Sr₂HfBiO₆ (C2/m, monoclinic) by DFT-LDA (remark: doubtful: the average over energy may be far from the value at the Fermi level itself, and can even change the other way) => density of states within about 0.4 eV of the Fermi level 0.210 states/eV per atom
KAgReBr₅Cl (P1, triclinic) by DFT (PBEsol) => net magnetic moment 0.33 μB per atom
Ti4AgC3 (P63/mmc) by HSEsol => bulk modulus 186 GPa
MgAg₅Zn₂ (I4/mcm, tetragonal), neutral silver on the magnesium site, 32-atom cell by r2SCAN meta-GGA => mean outward shift of the defect site's first shell of neighbours 0.007 Å, largest shift of a host atom 0.011 Å
hafnium oxide(110) surface (Pca2₁, orthorhombic), 3.6 Å film by HLE16 => electron affinity 3.65 eV [expt.: HfO2 (phase not stated): electron affinity = 2.7 eV]
Pd₃Bi(100) surface (Pmma, orthorhombic), 11.7 Å film by r2SCAN meta-GGA => density of states within about 0.2 eV of the Fermi level 0.459 states/eV per atom
Fe₂IrAl₃(110) surface (P4/mmm, tetragonal), 4.1 Å film by DFT (PBEsol) (remark: doubtful) => density of states within about 0.2 eV of the Fermi level 0.648 states/eV per atom
Ga₆Al₂NP₇ (R3m, rhombohedral), selenium replacing phosphorus (site 3 of 7), 1 in 21 by r2SCAN meta-GGA => lattice constant a 3.805 Å, lattice constant c 74.48 Å, mean distance from the doped site to its 4 nearest neighbours 2.515 Å, change in volume per atom 1.265 %